Calculated properties

Formula	Symmetry	Case	Functional	Remark	Result
Al2ZnHf3	P4/mmm, tetragonal	-	r2SCAN	-	e-ph resistivity at room temperature (I ∥ ab) 27.36 μΩ cm; phonon-limited resistivity along the c axis at room temperature 60.69 μΩ cm; electron-phonon coupling strength λ 0.734; electronic MFP λ_e (T = 300 K) 3.478 nm
ZnNiPtCd	I-4m2, tetragonal	-	rSCAN	-	near-Fermi-level density of states (DOS, window half-width ≈ 0.2 eV) 0.327 states/eV per atom; average Fermi velocity 8.079 10⁵ m/s
Cu4AgLi5	Cmmm, orthorhombic	-2.25% uniaxial strain along [100], other dimensions held	PBEsol	-	near-Fermi-level density of states (DOS, window half-width ≈ 0.2 eV) 0.311 states/eV per atom
AlNiRuTi	F-43m, cubic	-	HSE06	-	near-Fermi-level density of states (DOS, window half-width ≈ 0.2 eV) 0.587 states/eV per atom; average Fermi velocity 4.172 10⁵ m/s
ScAsS3Se	P1, triclinic	-	PBEsol	doubtful	average electronic part of the relative permittivity 8.923; static refractive index n(0) averaged over directions 2.987
In2Mg2O5	R3m, rhombohedral	-1.5% uniaxial strain along [0001]	PBEsol	-	strain energy per atom 1.475 meV per atom; uniaxial stress σ (positive in tension) -2.418 GPa
Bi2KRbF8	C2/m, monoclinic	-	PBEsol	-	ε_s 34.6
Ca2RuZnO6	I4/m	-	r2SCAN	-	near-Fermi-level density of states (DOS, window half-width ≈ 0.2 eV) 0.246 states/eV per atom; spin polarisation in the vicinity of the Fermi level 100 %; maximum local spin moment 1.210 μB
CrTi2Hf	Immm, orthorhombic	-	PBEsol	-	average volume per atom 16.3 Å3/atom
Mo2N	Pmmn, orthorhombic	-	MS-B86bl	-	near-Fermi-level density of states (DOS, window half-width ≈ 0.4 eV) 0.394 states/eV per atom
CdHgSSe	R3m, rhombohedral	-	PBEsol	-	E_form -0.39 eV atom⁻¹
In5NP2As2	R3m, rhombohedral	-1.6% biaxial strain in the (0001) plane	r2SCAN+SOC	-	average volume per atom 24.1 Å3/atom